According to r2SCAN on HSE06 geometries, the nitrogen-vacancy pair (N_C–V_Si) in 3C-SiC (space group F4̄3m) (3C polytype, charge -1, spin 1, about C3v symmetry, nucleus: C with 4 Si at 1.87 to 1.91 Å, 2.97 Å from the atom with the most spin, mean of 3 alike) (remark: in a test radical the isotropic part was over 25% off the all-electron value) has an isotropic HFCC for ¹³C of 6.33 MHz and an axial component b of the carbon-13 hyperfine tensor (A∥ = a + 2b) of 1.46 MHz.
According to PBEsol on HSE06 geometries, titanium on a lattice site (Ti_C) in C (space group Fd3̄m) (charge +1, spin 1/2, about C1 symmetry, nucleus: C with 3 C at 1.46 to 1.53 Å and 1 Ti at 1.81 Å, 1.81 Å from the atom with the most spin, the higher in isotropic coupling's size of 2 such) has an isotropic HFCC for ¹³C of 6.57 MHz, an axial component b of the carbon-13 hyperfine tensor (A∥ = a + 2b) of 13.1 MHz and a Voronoi atomic spin population ρ of 0.101 electrons.